Calculated properties

H-terminated Ge(111) (one H per surface Ge atom), etch step (*Ge)GeH2(OH) + H2O(g) → *GeH + GeH2(OH)2(g) (H2O breaking the last Ge-Ge back bond), 1.25 nm² slab model
functional: HSE06-D3(BJ)//r²SCAN+rVV10
remark: not checked against measurements
binding energy of the reactant to the surface (negative if bound): -0.30 eV
energy of reaction for infinitely separated reactants and products: 0.47 eV
relative energy of the adsorbed product state (separated reactants = 0): 0.21 eV
energy required to desorb the volatile reaction product: 0.26 eV

initially clean NbN(100) with 10.3 nm⁻² of N replaced, each by 3 F, A = 0.78 nm² per surface cell
functional: r²SCAN+rVV10
remark: a rebuilt layer, which a real surface needn't reach; the slab may be too thin
WF: 6.23 eV
work function change relative to the unmodified surface: 3.05 eV

single Co adatom at a close-packed step of V(110)
functional: RPBE
remark: the same calculation in r2SCAN+rVV10 missed its lab check on barriers; the adatom is metastable, as it's lower once it enters or rearranges the surface; the program warned about an electronic state; functionals disagree on its spin
activation energy for hopping down over the step edge, starting at the upper edge: 1.270 eV
step-edge exchange barrier for downward transport, referenced to the adatom at the upper edge: 0.328 eV

gaseous Cu(nacnac)(CO), name: carbonyl(N,N'-dimethyl-2,4-pentanediiminato)copper
functional: G0W0@ωB97X-D3(BJ)//ωB97X-D3(BJ)
remark: not checked against measurements
ionisation energy of occupied level 25, counted from the highest, degenerate levels grouped: 20.9 eV
ionisation energy of occupied level 26, counted from the highest, degenerate levels grouped: 21.9 eV
ionisation energy of occupied level 27, counted from the highest, degenerate levels grouped: 22.4 eV
ionisation energy of occupied level 28, counted from the highest, degenerate levels grouped: 23.4 eV
ionisation energy of occupied level 29, counted from the highest, degenerate levels grouped: 24.0 eV
ionisation energy of occupied level 30, counted from the highest, degenerate levels grouped: 27.6 eV

Mg transport along the Σ9 (221) symmetric [1-10]-tilt grain boundary in face-centered cubic Cu
functional: GGA-PBEsol
remark: the same calculation in r2SCAN missed its lab check
migration energy of the substitutional magnesium–copper vacancy complex along [1-10]: 0.84 eV
migration energy of the substitutional magnesium–copper vacancy complex along [11-4]: 1.34 eV

zinc-blende GeSi [F-43m, #216], point defect Pt_i, ordered cell, neutral defect density 1e20 cm⁻³
functional: r²SCAN + T-matrix and Boltzmann transport
remark: this method missed its lab check; may not be converged in the phonon mesh; the real, disordered material conducts heat much less well; rough, as an atom is too loosely held to be harmonic
lattice thermal conductivity (LTC) at T = 200 K: 36.4 W/(m·K)
lattice thermal conductivity (LTC) at T = 400 K: 23.6 W/(m·K)
lattice thermal conductivity (LTC) at T = 600 K: 18.9 W/(m·K)

short-circuited TiN(111)/Hf0.5Zr0.5O2(001)/TiN(111) capacitor with a polar Pca2_1 film and Ti-terminated electrodes, 8 cation planes thick, ordered alloy, rock-salt TiN strained to fit the film, abrupt single-domain model, polarization counted from cubic fluorite, with Sc in place of all the outermost cations and 1/2 O removed for each outermost cation at its top interface, polarized away from the top interface
functional: TASK on r²SCAN+rVV10 geometries
remark: the same calculation in HSE06 missed its lab check; the film became distorted at an interface
electron barrier height for polarization directed away from the interface: 2.21 eV
electron injection barrier at the electrode to which the polarization points: 0.56 eV
hole barrier height for polarization directed away from the interface: 3.11 eV
Schottky barrier for holes ΦBp (P toward the contact): 4.76 eV

amorphous In-Ga oxide (In:Ga = 1:1), O atom (bonded to 3 In and 1 Ga at 1.99 to 2.38 Å), defect-free, quenched sample 8
functional: r²SCAN with semicore states
remark: such values missed their lab check; a learned potential made the glass
¹⁷O NMR quadrupolar coupling parameter C_Q: 1.46 MHz

CH3F* dissociation to CH3* + F* at the (100) surface of rhodium
functional: RPBE//rev-vdW-DF2
remark: a lower path, on which other bonds change too, may exist; the reactant is unbound in this method, so this means little
intrinsic activation energy of the surface step, from the adsorbed reactant: 1.61 eV

indium gallium oxide (amorphous, 2 In per 1 Ga), O atom (bonded to 3 In; 3.31 Å from the defect) at an O vacancy holding one H (charge +1; as H on metal; the missing O was bonded to 1 In and 2 Ga; nearest metals In at 1.6 Å, Ga at 1.9 Å, Ga at 3.2 Å, In at 3.2 Å and Ga at 3.3 Å)
functional: r²SCAN
remark: such values missed their lab check; a learned potential made the glass; includes a lasting rearrangement of the glass
¹⁷O NMR quadrupolar coupling parameter C_Q: 5.22 MHz
asymmetry parameter of the nuclear quadrupole interaction: 0.36

interstitial H in amorphous In-Ga-Zn oxide (In:Ga:Zn = 1:3:2), 168-atom sample no. 3
functional: HISS + transition-state theory with r²SCAN prefactors
remark: a learned potential made the glass; the activation energy is too high, to judge by measurements
log10 of the defect diffusion coefficient in cm²/s at 100 °C, with the Fermi level at the CBM and trapping at charge -1: -24.1

amorphous In-Ga oxide (In:Ga = 1:2), O atom (bonded to 1 In and 2 Ga; 3.33 Å from the defect) at an O vacancy (charge 0; the missing O was bonded to 2 In and 1 Ga; nearest metals In at 1.8 Å, Ga at 1.8 Å, In at 2.5 Å, Ga at 3.6 Å and Ga at 3.6 Å)
functional: r²SCAN
remark: such values missed their lab check; a learned potential made the glass
¹⁷O NMR quadrupolar coupling parameter C_Q: 5.08 MHz
asymmetry parameter of the nuclear quadrupole interaction: 0.07